Calculated properties

According to optB88-vdW, Zr4Cu3PdAl4 (P2/m, No. 10) (remark: doubtful: it includes the strain energy of another functional's geometry) has an energy of mixing from ZrCuAl and ZrPdAl in the Imma structure of 1.198 meV/atom.